r2SCAN on HSE06 geometries run on monoclinic hafnia, pair made of substitutional Nb on the Hf site and substitutional Zr on the Hf site, charge 0, spin 1/2, about C1 symmetry, nucleus: Zr with 7 O at 2.04 to 2.27 Å, part of the defect, 3.92 Å from the atom with the most spin (remark: not checked against measurements) finished: ⁹¹Zr quadrupole coupling constant CQ = -23.0 MHz